DFT results

1. first intermediate (INT1) of the Ge(SiH3)(OH)2-SiH3 + OH⁻ reaction in water (Ge–Si bond cleavage, cluster model of SiGe), 2 further explicit waters, etchant at 1 mol/L, associative path; at this point: adduct: B3LYP-D4/C-PCM Ge-Si distance (bond to the leaving group) 2.403 Å
2. the second transition state in the aqueous oxidation of the Ge-Si bond of Ge(OH)2-Si on an edge of a ten-atom cage cut from silicon and capped with H, as on a (100) face, with Si elsewhere (a cluster model of SiGe) by HO2⁻, 3 further explicit waters, etchant at 1 mol/L, multistep oxidation; at this point: Ge-O forms, Ge-Si breaks and O-O breaks: B3LYP-D4/C-PCM Ge-Si distance (bond to the leaving group) 2.821 Å, magnitude of the imaginary frequency 173 cm-1, Ge-O distance (forming bond) 2.518 Å, angle between the forming bond and the bond to the leaving group 37 degrees